Simulation summary

transition-state theory on r2SCAN+rVV10 gives the reaction Si-O + H2O → Si-OH + H-O of one molecule with one Si-O bond in Al2SiO5 with an amorphous structure (a single typical 1.6 Å bond between the attacked Si (bound to 4 O) and the leaving O (bound to 2 Si, bond angle 137°)) (remark: not checked against measurements; a learned potential made the glass; other bonds change too; includes the molecule's move from another atom, where it may react more easily; rough, as the saddle's unstable mode wasn't resolved; the attacked bond doesn't fully break; a higher saddle may lie on the way; no tunnelling or back reaction) a decadic logarithm of the kinetic prefactor in s⁻¹ with the zero-point vibrational term at 25 °C of 12.5, a decadic logarithm of the kinetic prefactor in s⁻¹ with the zero-point vibrational term at 400 °C of 12.6 and a decadic logarithm of the kinetic prefactor in s⁻¹ with the zero-point vibrational term at 900 °C of 12.6.

transition-state theory on rev-vdW-DF2//r2SCAN+rVV10 predicts that tricarbonyl(trimethylenemethane)ruthenium adsorbed on a full inhibitor layer of bis(dimethylamino)dimethylsilane (bound by SiMe2(NMe2)2 → SiC4H12N* + C2H6N*; 1.1 per nm²), less one molecule per cell, on bare TiN(100) (1.78 nm² cell, gas at 10 Pa) (remark: not checked against measurements; its electronic state is in doubt; the adsorbed precursor has a lower state, perhaps behind a barrier; with estimated vibrations) has a log10(θ) at adsorption-desorption equilibrium for the intact molecule, 250 °C, reactions ignored of -8.6.

RPBE//rev-vdW-DF2 predicts that the loss of one Cl atom from adsorbed BCl2 to the Ru(0001) surface, leaving BCl* and Cl* has an activation energy (Ea) relative to the adsorbed reactant state of 0.08 eV.

optB88-vdW//rev-vdW-DF2 predicts that the reaction CH3CHCH2* → CH3CHCH* + H* on Al/Sc-terminated Al3Sc(111) (remark: not checked against measurements) has a reaction energy with each species adsorbed separately of 0.05 eV.

r2SCAN+rVV10 predicts that initially bare Ge(100), with buckled dimers (p(2×2)), after adsorbing 0.8 HBr per nm² (1.28 nm² cell) (remark: this method missed its lab check on level shifts) has a vacuum-referenced VBM of the slab's upper half of -5.23 eV and a LUMO energy of the top half of the slab with respect to the vacuum level of -4.75 eV.

optB88-vdW//rev-vdW-DF2 predicts that Mo(CH2CHCH) adsorbed on the Mo(110) surface (remark: the same calculation in rev-vdW-DF2 missed its lab check) has an E_f [reference phases: Mo(s), CH4(g), H2(g)] of 2.85 eV.

RPBE//rev-vdW-DF2 gives the Mo(NH3)(CO)6 adsorbate on the mixed molybdenum/nitrogen termination of beta-Mo2N(001) (remark: the same calculation in rev-vdW-DF2 missed its lab check) a formation energy (reference states: Mo(s), CH4(g), H2O(g), NH3(g), H2(g)) of 12.10 eV.

DFT (r2SCAN) predicts that an O atom (bonded to 1 In and 3 Zn; 2.69 Å from the defect) at interstitial H (charge +1; as a hydroxyl; nearest metals Zn at 2.5 Å, Zn at 2.5 Å, Zn at 2.6 Å, Zn at 2.6 Å and Zn at 2.6 Å) in amorphous indium-zinc oxide (1:3 In:Zn) (remark: not checked against measurements; a learned potential made the glass; includes a lasting rearrangement of the glass; without the cell's charged background, about 0.2 eV higher per unit of positive charge; with the core hole its sign may differ) has an O 1s binding energy shift without final-state effects, relative to the O average in the defect-free film of 0.02 eV and an initial-state contribution to the O 1s binding energy shift, referenced to the same atom with no defect present of -0.15 eV.

DFT (PBEsol) predicts that rock-salt HfN (Fm-3m) (r2SCAN structure) has a ρ₀λ product (constant mean free path approximation) of 6.55 ×10⁻¹⁶ Ω m².

PBE0-D3(BJ)//ωB97X-D3(BJ) gives F⁻ production by DEA to gas-phase IrFCl with IrCl as the neutral fragment (remark: not checked against measurements) a thermodynamic energy threshold E_thr at 0 K of 1.38 eV.

HSE06 on r2SCAN geometries predicts that an O atom (bonded to 3 In and 1 Zn; 3.51 Å from the defect) at an O vacancy (charge 0; the missing O was bonded to 2 In and 1 Zn; nearest metals In at 1.8 Å, In at 1.8 Å, Zn at 2.9 Å, Zn at 3.4 Å and Ga at 3.6 Å) in glassy InGaZnO4 (remark: such values missed their lab check; a learned potential made the glass) has a ¹⁷O quadrupole coupling C_Q (eQV_zz/h) of 1.27 MHz.

DFT (PBEsol) predicts that anti-site disordering in TiSi (Pnma) (long-range order parameter S = 0.50, with 1 fully ordered and 0 fully disordered) (remark: the lattice partly rebuilt itself on relaxing; a cell changed shape, which a film might not allow) has a closest Si···Si contact of 2.24 Å, a minimum interatomic distance r_min for Si-Ti pairs of 2.39 Å and a closest Ti···Ti contact of 2.46 Å.

LC-ωPBE-D3(BJ)/SMD//B3LYP-D4 gives the aqueous oxidation of the Ge-H bond of GeH(SiH3)F-H (a cluster model of SiGe) by peracetic acid (3 further explicit waters, etchant at 1 mol/L, multistep oxidation) (remark: this method missed its lab check; no saddle was found, so a constrained structure stands in for it) a Gibbs free energy of the first transition state (Ge-O bond formation) relative to the separated reactants at 25 °C of 23.9 kJ/mol.

LAK ΔSCF on r2SCAN geometries gives an O atom (neighbours Zn at 1.95 Å (which has 4 O), Zn at 2.04 Å (4 O), In at 2.10 Å (5 O), In at 2.14 Å (6 O)) in amorphous In-Ga-Zn oxide (In:Ga:Zn = 1:3:2) (defect-free, quenched sample 2) (remark: not checked against measurements; a learned potential made the glass) an O 1s XPS binding energy shift vs. the mean over O atoms in the defect-free film of -0.44 eV.

RPBE-D3(0) on r2SCAN+rVV10 geometries predicts that one Ne atom on free-standing monolayer h-BN with a ten-atom hole (two fused rings) whose 8 rim atoms each carry one H (the relaxed defect's two sides differ, and one is called the upper) (remark: r2SCAN+rVV10 missed its lab check on the few such cases measured) has an adsorption energy (in its physisorption well on the upper side, negative if bound) of -0.056 eV.

optB88-vdW//r2SCAN+rVV10 gives the reaction [C5H7O2]* + Ru(tmm)(CO)3 → [C5H7O2]Ru(tmm)(CO)2* + CO (Ru(tmm)(CO)3 = tricarbonyl(trimethylenemethane)ruthenium) at a full inhibitor layer of acetylacetone (enol) (bound by Hacac → C5H7O2* + ½ H2; 2.7 per nm²) on clean tungsten (110) surface (surface cell area 1.48 nm²) (remark: not checked against measurements; a higher saddle may lie on the way; the top may be a constrained point on the way into the layer) an ETS relative to the separated reactants of 2.27 eV.

B3LYP-D4/C-PCM with no outer waters predicts that [MoOF2(OH)2]⁻(aq) (distorted trigonal bipyramidal, doublet) has a length of the O–H bond to the most positive H atom of 0.972 Å, a zero point energy EZP of 87.5 kJ/mol and a molybdenum coordination number (CN) of 5.

one-shot HSE06 on r2SCAN+rVV10 orbitals and geometries predicts that a free-standing (100)-oriented anatase TiO2 film (I41/amd, 8 cation layers thick) (2×1 slab model with a 72 Å² cross section, 4 HCl added to each of its two faces) (remark: not checked against measurements; sensitive to the arrangement of H; one-shot gaps come out too wide in this compound; the k-mesh can miss a band edge) has an electron affinity from the bulk CBM, averaged over both surfaces of 5.11 eV.

r2SCAN with HSE06 band edges + a polaron self-interaction correction predicts that Mg_Al in InAl7N8 (Cm) (chemically ordered alloy, 2a site, 4 N neighbors, mean bond length 1.91 Å) (remark: may be too deep; the host's gap may be too narrow; this method missed its lab check) has an E(0/−) - E_VBM of 0.87 eV and an E_CBM - E(0/−) of 3.66 eV.

ωB97M-V//ωB97X-D3(BJ) predicts that the gas-phase reaction Si(CH3)3(N(CH3)2) + SiH(NH2)3 → SiH(CH3)3 + Si(NH2)3(N(CH3)2) (second reactant: a molecular model of a hydride on nitride; surface modeled: silicon nitride) (remark: not checked against measurements) has a heat of reaction ΔH at 298 K of -14.0 kJ/mol, a Gibbs free energy change for the reaction at 100 °C and 1 bar of -7.3 kJ/mol, a Gibbs free energy change for the reaction at 200 °C and 1 bar of -5.6 kJ/mol, a Gibbs free energy change for the reaction at 300 °C and 1 bar of -3.9 kJ/mol and a Gibbs free energy change for the reaction at 400 °C and 1 bar of -2.2 kJ/mol.

ωB97M-V/C-PCM//B3LYP-D4 gives the aqueous cleavage of the Si-O bond of Si(OH)3-OSi(OH)3 (a cluster model of SiO2) by acid hydrolysis with H3O⁺ (4 further explicit waters, etchant at 1 mol/L, associative path) (remark: this method missed its lab check; the change with temperature is unreliable; probably too high, as the hydronium must stay beside the bond) a log10 of the reaction rate per bond in 1/s from the Eyring equation at 80 °C with 1 M etchant of -1.0 and a log10 of the reaction rate per bond in 1/s from the Eyring equation at 160 °C with 1 M etchant of -0.4.

DFT (PBEsol) predicts that MgCu4In (F-43m) (remark: not checked against measurements) has a λep of 0.348, a transport electron-phonon coupling constant λtr of 0.345 and an ωln (log-averaged phonon frequency) of 13.6 meV.

r2SCAN+rVV10 gives a free-standing α-Al2O3(10-10) slab (corundum, R-3c) with 12 cation layers (Miller indices referred to a 4.8 × 4.8 × 13.0 Å cell, 3 HCl adsorbed per 62 Å² surface cell on each side) (remark: not checked against measurements) an average nearest-neighbour bond length in cation plane 1 counted inwards from the surface (mean of upper and lower faces) of 1.906 Å, an average nearest-neighbour bond length in cation plane 2 counted inwards from the surface (mean of upper and lower faces) of 1.892 Å, an average nearest-neighbour bond length in cation plane 3 counted inwards from the surface (mean of upper and lower faces) of 1.895 Å, an average nearest-neighbour bond length in cation plane 4 counted inwards from the surface (mean of upper and lower faces) of 1.898 Å, an average nearest-neighbour bond length in cation plane 5 counted inwards from the surface (mean of upper and lower faces) of 1.900 Å and an average nearest-neighbour bond length in cation plane 6 counted inwards from the surface (mean of upper and lower faces) of 1.898 Å.

transition-state theory on optB88-vdW//r2SCAN+rVV10 predicts that the reaction N-H* + HfCl4 → N-HfCl3* + HCl at a full inhibitor layer of 2,2,6,6-tetramethyl-3,5-heptanedione (enol) (bound by Hthd + NH2* → C11H19O2* + NH3; 1.7 per nm²) on amorphous Si3N4, surface groups: 4.3 NH2/nm² + 4.3 NH/nm² (cell footprint 1.16 nm², gas pressure set to 10 Pa) (remark: not checked against measurements; a higher saddle may lie on the way; its edge-sharing tetrahedra may be unusually reactive; one patch of a glass that a learned potential made; the slab has a lower form; with estimated vibrations) has an Arrhenius activation energy at 250 °C, relative to the adsorbed state of 2.71 eV, a lg(k/s⁻¹) for the reaction starting from the adsorbed state, 250 °C of -15.3 and a log10 of the reaction probability at 250 °C of -27.5.

PBEsol on r2SCAN+rVV10 geometries predicts that a free-standing (011) slab of polar orthorhombic (Pca21) ZrO2 with 8 cation layers (polar c axis, -3% in-plane biaxial strain, 1 OH⁻ on the P+ face and 1 H⁺ on the P− face per 36 Å²) (remark: not checked against measurements; it may have no barrier to the lower form; only metastable) has a surface energy γ (mean of both faces, relative to the equally strained crystal and free H2O at 0 K) of 0.99 J m-2 and an energy relative to the bulk monoclinic (P21/c) phase without strain and free H2O at 0 K of 384.8 meV per cation.

rev-vdW-DF2 predicts that CH on CoSi2(110) with mixed Co/Si termination (supercell area of 1.21 nm²) (remark: the surface itself rearranges) has a work function for an areal density of 9.9 adsorbates per nm² of 3.88 eV, a mean atoms-in-molecules (Bader) net charge per adsorbate at 9.9 per square nanometre of -1.67 e, a work function for an areal density of 12.4 adsorbates per nm² of 4.03 eV and a mean atoms-in-molecules (Bader) net charge per adsorbate at 12.4 per square nanometre of -1.61 e.

DFT (r2SCAN) predicts that HfO2 (P21/c) (baddeleyite structure, a < b < c, β = 100°, (101)[010] shear, all other stress components relaxed) has a minimum optical phonon frequency at Γ (15.8% shear strain, imaginary shown as negative) of 2.11 THz.

binary-encounter-Bethe (BEB) theory on Hartree-Fock orbitals with an ωB97M-V threshold gives gaseous GaMe(NH2)2 (name: diamido(methyl)gallium) (remark: not checked against measurements) an electron-impact total ionization cross section (TICS) at 10 eV of 0.142 Å², an electron-impact total ionization cross section (TICS) at 12 eV of 0.607 Å², an electron-impact total ionization cross section (TICS) at 15 eV of 1.65 Å², an electron-impact total ionization cross section (TICS) at 20 eV of 3.99 Å², an electron-impact total ionization cross section (TICS) at 30 eV of 7.34 Å² and an electron-impact total ionization cross section (TICS) at 50 eV of 10.3 Å².

r2SCAN-D4//ωB97X-D3(BJ) gives HfOF⁻ formation by electron attachment to gas-phase HfOF2 with loss of a neutral fluorine atom (remark: not checked against measurements) a thermodynamic energy threshold E_thr at 0 K of 4.72 eV.

r2SCAN+rVV10 predicts that the etch step (*Si)3SiF + HF(g) + H2O(g) → (*Si)2SiF2 + *SiH + H2O(g) (HF breaking the Si-Si back bond, with H2O as the proton's relay) on Si(111), with one H on each top Si atom (1.15 nm² cell) (remark: other bonds change too) has a r(Si–F) for the newly formed bond, product of 1.61 Å and a r(Si–H) for the newly formed bond, product of 1.50 Å.

PBE0-D3(BJ) on r2SCAN+rVV10 geometries gives one CO2 molecule in amorphous SiCN:H dielectric whose H atomic fraction is 39% (represented by Si36N22C28H54) (remark: not checked against measurements; the glass is a bond-switching model; for the intact gas, which may also react with the glass) a solution energy at the most stable site (relative to the free gas, negative if bound, median of 5 cells) of -0.41 eV.

r2SCAN+rVV10 predicts that the etch step (*NH)2(*O)Si(OH) + HF(g) → (*NH)2SiF(OH) + *OH (HF breaking the Si-O back bond, with a neighbouring group of the surface as the proton's relay) on amorphous Si2N2O with 1.7 × 10¹⁴ NH2/cm², 3.4 × 10¹⁴ OH/cm² and 3.4 × 10¹⁴ NH/cm² (reacting Si: initial d(Si-O) = 1.62, 1.66 Å, d(Si-N) = 1.70, 1.73 Å, 1.66 Å bond broken, 1.18 nm² supercell) (remark: one patch of a glass that a learned potential made; one site of one small amorphous model; the saddle covers only a later part of the step; the surface is metastable, as it has a lower form) has a Si-F distance at the transition state (a bond that the reaction forms) of 1.74 Å, a N-H distance at the transition state (a bond that the reaction forms) of 1.02 Å, a O-H distance at the transition state (a bond that the reaction forms) of 1.30 Å, a fluorine–hydrogen separation in the transition state for the bond that breaks of 2.35 Å, a nitrogen–hydrogen separation in the transition state for the bond that breaks of 1.49 Å and a silicon–oxygen separation in the transition state for the bond that breaks of 1.87 Å.